First-principles data

DFT (r2SCAN) run on Fe2ZnGa (P4/mmm), (100) surface finished: surface formation energy = 1.75 J/m^2
DFT (r2SCAN) run on D03 Fe3Ga (Fm-3m), (331) surface finished: surface formation energy = 2.01 J/m^2